crystal	space group	system	functional	remark	¹¹⁵In nuclear quadrupole coupling constant [MHz]	Voronoi spin population of the atom [electrons]
bixbyite diindium trioxide	-	substitutional nitrogen impurity at the oxygen site adjacent to a substitutional nitrogen impurity at the oxygen site (NO–NO), charge +2, spin 1, about C2 symmetry, nucleus: In with 5 O at 2.13 to 2.17 Å and 1 N at 2.43 Å, 2.43 Å from the atom with the most spin, mean of 2 alike	PBEsol on HSE06 geometries	-	155	0.037
InGaZnO₄ (indium gallium zinc oxide)	P2/m	zinc vacancy adjacent to a substitutional tungsten impurity at the indium site (VZn–WIn), Ga and Zn ordered in rows, charge 0, spin 1/2, on the In site with 6 O at a mean 2.19 Å, about C1 symmetry, nucleus: In with 6 O at 2.15 to 2.23 Å, 3.34 Å from the atom with the most spin	DD-PBE0 on HSE06 geometries	sensitive to the k-mesh	210	0.016